Computed values

AlSb (F-43m) with C on 1.56% of the Al sites (2.7×10²⁰ cm⁻³), periodic array of neutral dopants, at the undoped r2SCAN+rVV10 lattice, no spin-orbit coupling by TASK on r2SCAN geometries (remark: not checked against measurements) => theoretical mean height above the valence band edge of the majority-spin impurity band in the forbidden gap 0.79 eV, theoretical bottom of the majority-spin impurity band in the band gap, measured from the valence band maximum 0.50 eV, theoretical upper edge of the majority-spin impurity band in the gap, measured from the valence band maximum 0.86 eV, occupancy of the majority-spin in-gap impurity band 94 %, projection of the spin-up (majority) in-gap impurity band onto the C atom 17 %, degree of localisation of the majority-spin in-gap impurity band on the atoms neighbouring C 51 %
rutile GeO$_2$ (P42/mnm) containing 2.2×10²¹ cm⁻³ substitutional Nb on Ge sites (6.25% site fraction), periodic charge-neutral doping, pristine r2SCAN lattice constants, SOC not included by DFT-r2SCAN (remark: not checked against measurements) => theoretical mean height above the valence band edge of the majority-spin impurity band in the forbidden gap 2.47 eV, theoretical bottom of the majority-spin impurity band in the band gap, measured from the valence band maximum 2.35 eV, theoretical upper edge of the majority-spin impurity band in the gap, measured from the valence band maximum 2.55 eV, occupancy of the majority-spin in-gap impurity band 100 %, projection of the spin-up (majority) in-gap impurity band onto the Nb atom 79 %, degree of localisation of the majority-spin in-gap impurity band on the atoms neighbouring Nb 4 %
Zn2SnO4 (P4122) with W on 3.12% of the Zn sites (7.7×10²⁰ cm⁻³), periodic array of neutral dopants, site beside 6 O, at the undoped r2SCAN lattice, site symmetry 2, no spin-orbit coupling by LAK on r2SCAN geometries (remark: not checked against measurements) => theoretical mean height above the valence band edge of the majority-spin impurity band in the forbidden gap 2.25 eV, theoretical bottom of the majority-spin impurity band in the band gap, measured from the valence band maximum 2.17 eV, theoretical upper edge of the majority-spin impurity band in the gap, measured from the valence band maximum 2.26 eV, occupancy of the majority-spin in-gap impurity band 100 %, projection of the spin-up (majority) in-gap impurity band onto the W atom 76 %, degree of localisation of the majority-spin in-gap impurity band on the atoms neighbouring W 10 %
GaP (F-43m) with 6.25% of the Ga atoms replaced by Ge (1.5×10²¹ cm⁻³), periodic charge-neutral doping, pristine r2SCAN lattice constants, SOC not included by LAK on r2SCAN geometries (remark: not checked against measurements; its carriers are neither clearly free nor bound) => theoretical mean height above the valence band edge of the majority-spin impurity band in the forbidden gap 2.19 eV, theoretical bottom of the majority-spin impurity band in the band gap, measured from the valence band maximum 1.74 eV, theoretical upper edge of the majority-spin impurity band in the gap, measured from the valence band maximum 2.34 eV, occupancy of the majority-spin in-gap impurity band 80 %, projection of the spin-up (majority) in-gap impurity band onto the Ge atom 25 %, degree of localisation of the majority-spin in-gap impurity band on the atoms neighbouring Ge 37 %
V-doped ZnO (P63mc, 2.78% of Zn sites substituted, 1.2×10²¹ cm⁻³), periodic charge-neutral doping, pristine r2SCAN lattice constants, SOC not included by HSE06 on r2SCAN geometries (remark: not checked against measurements) => theoretical mean height above the valence band edge of the majority-spin impurity band in the forbidden gap 0.88 eV, theoretical bottom of the majority-spin impurity band in the band gap, measured from the valence band maximum 0.85 eV, theoretical upper edge of the majority-spin impurity band in the gap, measured from the valence band maximum 0.90 eV, occupancy of the majority-spin in-gap impurity band 100 %, projection of the spin-up (majority) in-gap impurity band onto the V atom 74 %, degree of localisation of the majority-spin in-gap impurity band on the atoms neighbouring V 16 %
MgZnO$_2$ in space group Pmc2₁ doped to 2.6×10²¹ cm⁻³ with Nb on the Zn sublattice (12.5% of sites), ordered alloy, periodic neutral dopants, undoped r2SCAN lattice parameters, site sym. m, w/o SOC by HSE06 on r2SCAN geometries (remark: not checked against measurements; the host is distorted throughout the cell; another form is close in energy, and other methods may prefer it) => theoretical mean height above the valence band edge of the majority-spin impurity band in the forbidden gap 3.32 eV, theoretical bottom of the majority-spin impurity band in the band gap, measured from the valence band maximum 2.74 eV, theoretical upper edge of the majority-spin impurity band in the gap, measured from the valence band maximum 3.47 eV, occupancy of the majority-spin in-gap impurity band 100 %, projection of the spin-up (majority) in-gap impurity band onto the Nb atom 42 %, degree of localisation of the majority-spin in-gap impurity band on the atoms neighbouring Nb 7 %
rutile GeO$_2$ (P42/mnm) containing 2.2×10²¹ cm⁻³ substitutional Ta on Ge sites (6.25% site fraction), periodic charge-neutral doping, pristine r2SCAN lattice constants, SOC not included by TASK on r2SCAN geometries (remark: not checked against measurements) => theoretical mean height above the valence band edge of the majority-spin impurity band in the forbidden gap 3.43 eV, theoretical bottom of the majority-spin impurity band in the band gap, measured from the valence band maximum 3.30 eV, theoretical upper edge of the majority-spin impurity band in the gap, measured from the valence band maximum 3.51 eV, occupancy of the majority-spin in-gap impurity band 100 %, projection of the spin-up (majority) in-gap impurity band onto the Ta atom 77 %, degree of localisation of the majority-spin in-gap impurity band on the atoms neighbouring Ta 4 %